Simulation summary

Compound  Symmetry  Method  Remark  Energy of mixing from ScAl3O6 and ScIn3O6 in the Cm structure [meV/atom]
ScAlIn2O6  Cm  LDA  doubtful: the cell and its end members may not have kept one structure  55.19